Simulation summary

CCSD(T)//ωB97X-D3(BJ) run on gas-phase dissociative electron attachment e⁻ + NiCp(OH) → NiCp⁻ + OH (remark: not checked against measurements; a ground state's spin is unsure) finished: minimum energy thermochemically required for the reaction at 0 K = 3.37 eV
CCSD(T)//ωB97X-D3(BJ) run on gas-phase dissociative electron attachment e⁻ + GaBr3(OMe2) → GaBr2(OMe2)⁻ (as loosely held pieces) + Br (remark: not checked against measurements) finished: minimum energy thermochemically required for the reaction at 0 K = 1.17 eV
CCSD(T)//ωB97X-D3(BJ) run on gas-phase dissociative electron attachment e⁻ + AlMe(acac) → Al(acac) + CH3⁻, acac: acetylacetonato (remark: not checked against measurements) finished: minimum energy thermochemically required for the reaction at 0 K = 1.84 eV
PBE0-D3(BJ)//ωB97X-D3(BJ) run on gas-phase dissociative ionization e⁻ + W(CO)5(py) → W(CO)5 + pyridine⁺ + 2 e⁻, py: pyridine (remark: not checked against measurements) finished: minimum energy thermochemically required for the reaction at 0 K = 10.60 eV